First-principles data

formula & system & method & remark & result \\
\hline
single Ti atom on freestanding pristine monolayer PtSe$_2$ in the 1T phase & adsorbed state, 48-atom supercell of the sheet & r2SCAN+rVV10 & - & E$_{HOMO}$ vs. vacuum level on the side with the atom -5.13 eV; E$_{LUMO}$ vs. vacuum level on the side with the atom -4.57 eV \\
CH$_3$C(C)CHC(CH$_3$)CH$_2$O(a) → CH$_3$C(C)CHC(CH$_3$)CHO(a) + H(a) on the Ru(0001) facet & - & rev-vdW-DF2 & - & d(C–H) at the transition state for the bond being cleaved 1.54 Å; rigid-slab imaginary frequency at the first-order saddle point, given as a positive number 826 cm-1; net Bader charge of the adsorbate at the transition state -1.09 e; ZPE(TS) − ZPE(reactant state) -0.17 eV \\
isolated neutral Na–Se atom pair & lowest potential curve found, separated-atom asymptote set to zero & scalar-relativistic PBE0 & not checked against measurements & energy relative to the separated atoms at R = 1.1 Å 39.57 eV; energy relative to the separated atoms at R = 1.2 Å 26.75 eV; energy relative to the separated atoms at R = 1.3 Å 18.40 eV; energy relative to the separated atoms at R = 1.4 Å 12.63 eV; energy relative to the separated atoms at R = 1.5 Å 8.467 eV; energy relative to the separated atoms at R = 1.6 Å 5.396 eV \\
clean NiSi(010) (Pnma setting, b the shortest axis) & reaction aniline → NHPh* + H* (by N-H scission), supercell area of 1.13 nm² & r2SCAN+rVV10 & this method missed its lab check on barriers; the slab has a lower form & E$_a$ from the adsorbed state 1.00 eV; E$_{TS}$ relative to the separated reactants -1.29 eV \\
the gas-phase reaction NiCl → Ni + Cl & - & PBE0-D3(BJ) & - & interatomic distance from nickel to the chlorine atom of the leaving ligand in the reactant 2.056 Å; total Wiberg-Mayer bond order to the leaving ligand 0.73; relaxed bond stiffness (inverse compliance) of the bond being cleaved 236 N/m; q$_{Bader}$(leaving ligand) in the reactant -0.56 e; vertical bond dissociation energy, electronic energy only 368 kJ mol⁻¹ \\
adsorbate-free β-Si$_3$N$_4$(0001) surface & band of the N-C stretch of CH3 bonded to N (mixed with the rock of CH3 bonded to C; the higher in wavenumber of 2 such; one mode per cell) at the reacting site after the step Hf(NEtMe)4 → Hf(NEtMe)3* + NEtMe*, simulation cell of 1.5 nm² & DFT (PBEsol) & not checked against measurements; the product may have lower forms; rough, from few k-points & absolute IR intensity A per cell (E ∥ surface, both directions summed) 100 km/mol \\
Nb(110) slab with a single Ru-for-Nb substitution at 4.6 Å depth & - & r2SCAN+rVV10 on rescaled rev-vdW-DF2 geometries & the same calculation in rev-vdW-DF2 missed its lab check on pure metals & ΔE$_{sub}$ (Ru from Ru(s), Nb to Nb(s)) -1.21 eV \\
single K atom on freestanding 1H-WSe$_2$ monolayer with an Se divacancy formed by removing the top and bottom Se atoms of one column & adatom at its binding site & r2SCAN+rVV10 & - & Bader charge of K 0.87 e; Hirshfeld moment on K 0.01 μB; net spin moment 1 μB; minimum K–W distance 3.70 Å \\
low quartz (SiO$_2$) & missing silicon atom complexed with a fluorine substitutional on oxygen (VSi–FO), charge 0, spin 1/2, about C1 symmetry, nucleus: F with 1 Si at 1.58 Å, part of the defect, 3.15 Å from the atom with the most spin & HSE06 hybrid DFT & in a test radical the isotropic part was over 25% off the all-electron value & a$_{iso}$(¹⁹F) -1.45 MHz; anisotropic ¹⁹F hyperfine constant b (A∥ = a + 2b) 1.82 MHz \\
beta-Pd$_2$As & r2SCAN-relaxed structure & HSE06 hybrid DFT & - & v$_F$ (Fermi-surface average) 5.93 ×10⁵ m/s \\
Cl substituting for Si at the Σ5 (310)[001] symmetric tilt grain boundary in fluorite CoSi2 & solute coverage 1.12 atoms/nm² & DFT (PBEsol) & not checked against measurements; a lower structure may exist & energy of segregation from the same kind of site in bulk CoSi$_2$ to the most stable site (negative if bound) -2.03 eV \\
4H-SiC (P63mc) with As on 6.25% of the C sites (3.0×10²¹ cm⁻³) & periodic array of neutral dopants, site beside 4 Si (hexagonal), at the undoped r2SCAN lattice, site symmetry 3m, no spin-orbit coupling & r2SCAN meta-GGA & not checked against measurements; another form is close in energy, and other methods may prefer it; its carriers are neither clearly free nor bound; the valence band edge is ill-defined & E$_v$(doped) − E$_v$(undoped) for the lowest sublevel of the split edge -0.382 eV; VBM spectral weight (lowest split component) 49 %; doping-induced shift of the second-lowest sublevel of the split valence band edge 0.727 eV; spectral weight in the next-to-lowest level arising from valence band edge splitting 44 % \\